First-principles data

amorphous In-Ga-Zn oxide (In:Ga:Zn = 1:4:1), O atom (neighbours Ga at 1.90 Å (which has 4 O), Ga at 1.93 Å (5 O), Ga at 2.01 Å (5 O), Zn at 2.05 Å (4 O); 2.34 Å from the defect) at an O vacancy (charge 0; the missing O was bonded to 1 In, 1 Ga and 2 Zn; nearest metals Zn at 1.7 Å, In at 1.7 Å, Zn at 1.8 Å, Ga at 2.4 Å and Ga at 3.6 Å)
functional: r2SCAN with a full core hole
remark: such values missed their lab check; a learned potential made the glass
O K-edge absorption onset shift relative to the same atom without the defect: -0.32 eV
defect-induced shift of the same atom's O K-edge absorption centroid: -0.22 eV

amorphous porous organosilicate (SiCOH) with a 2:3 molar ratio of methyl groups to silicon (Si₂₇C₁₈O₄₅H₅₄ structural model), one NO molecule, at the transition state in the bottleneck of one simulation cell, centered 2.99 Å from the nearest atom of the unperturbed glass, shortest contact N···H 2.86 Å
functional: r2SCAN+rVV10
remark: the glass is a bond-switching model; the search can miss sites where the gas takes an electron or reacts; a lower path may be missing; the top is approximate, as no saddle converged
sum of the net Bader charges of the molecule's atoms: 0.00 e
guest-to-free-molecule spin moment ratio: 0.99
intramolecular bond length: 1.165 Å
maximum atomic displacement of the glass: 0.08 Å
host strain energy: 0.00 eV

cubic ordered Ga₀.₈₇₅Al₀.₁₂₅As (F-43m), As-site Bi, ordered alloy, 16e site, CN = 4 (Ga), mean bond 2.46 Å, μi set to the pure elemental phases
functional: rev-vdW-DF2 with HSE06 band edges
remark: not checked against measurements
defect formation enthalpy with the Fermi energy at midgap: 1.35 eV
equilibrium charge state for a mid-gap Fermi level: 0.00 e

gaseous CoH(iPr-amd)⁺, cation of: (N,N'-diisopropylacetamidinato)hydridocobalt
functional: ωB97M-V//ωB97X-D3(BJ)
remark: a ground state's spin is unsure
ground-state spin multiplicity (2S + 1): 5

diamond (C), substitutional O impurity next to a substitutional Al impurity, charge 0, spin 1/2, about Cs symmetry, nucleus: C with 4 C at 1.48 to 1.55 Å, 1.48 Å from the atom with the most spin, mean of 2 alike
functional: r2SCAN on HSE06 geometries
integrated spin magnetization in the atom's Voronoi volume: -0.005 electrons

amorphous oxide with a metal composition of In:Ga:Zn = 1:3:6, O atom (neighbours Ga at 1.89 Å (which has 4 O), Zn at 1.93 Å (4 O), In at 2.07 Å (6 O)), pristine, quenched model 5, 1 eV broadening, energies calibrated against the measured ZnO peak
functional: r2SCAN with half a core hole
remark: such values missed their lab check; a learned potential made the glass
O K-edge XANES onset energy at σ = 0.25 Mb: 531.85 eV
centroid energy of the O K-edge absorption spectrum between 528 and 548 eV: 538.88 eV
X-ray absorption peak energy Ep (O K edge, 1st of 3 peaks): 535.8 eV
O K-edge photoabsorption peak location (no. 2 of 3): 538.1 eV
E_peak (O K-edge absorption, peak 3 of 3): 541.2 eV

gas-phase ion-pair formation e⁻ + SeCl(NEt2) → Se(NEt2)⁺ + Cl⁻ + e⁻
functional: B2GP-PLYP-D3(BJ)//ωB97X-D3(BJ)
remark: not checked against measurements
thermochemical threshold at 0 K: 6.37 eV

gaseous CoH(OOSi(OSiH3)3)Cp(CO)
functional: ωB97X-D3(BJ)
permanent dipole moment: 6.29 D

hexagonal La₂O₃ (P-3m1), Ta at an interstitial site
functional: r2SCAN meta-GGA
remark: the spin is unsure; a lower state may be missing
number of singly occupied orbitals in the 0 charge state: 1
number of singly occupied orbitals in the -1 charge state: 0.0

AlSb (F-43m), Ga on Al's site at the Al core of the 30° Shockley partial, Burgers vector 1/6⟨112⟩, line along ⟨110⟩, glide plane (111), core structure: glide set, with its core atoms paired along the line, one defect per 17.5 Å of line
functional: HSE06 on r2SCAN geometries
remark: not checked against measurements
thermodynamically stable defect charge state at the core, midgap Fermi level: 0.00 e
lowest-formation-energy charge state in the bulk crystal, EF at midgap: 0.00 e

reaction Ru(EtCp)(dmpd)* → Ru(dmpd)* + (EtCp)* on Ru(10-11), dmpd: 2,4-dimethylpentadienyl
functional: r2SCAN+rVV10//rev-vdW-DF2
remark: this method puts whole depositions too far uphill
ΔE of reaction with adsorbates at infinite separation: -3.73 eV

hydroxylated α-Al2O3(0001), with 15.3 bridging OH per nm², band of the rock of CH3 bonded to Si (mixed with the antisymmetric Si-C stretch of CH3 bonded to Si; the 3rd highest in wavenumber of 3 such; 2 modes per cell) at the reacting site before the step O-SiMe3* + Al2Me6 → O-Al2Me5* + SiMe4 (earlier: SiMe3(NMe2) binds at O-H and loses NMe2 as HNMe2), 1.4 nm² cell
functional: rev-vdW-DF2
remark: such values missed their lab check in r2SCAN+rVV10
intensity-weighted average harmonic wavenumber: 647 1/cm